DFT results

copper solute at the Σ3[1-10](112) symmetrical tilt grain boundary in body-centered cubic tungsten, preferred segregation site, areal solute density 1/0.74 nm⁻² / r2SCAN meta-GGA / smallest Cu-W spacing around the Cu solute: 2.69 Å / Bader partial charge of the Cu impurity atom: -0.30 e / Voronoi volume of the Cu solute: 15.9 Å³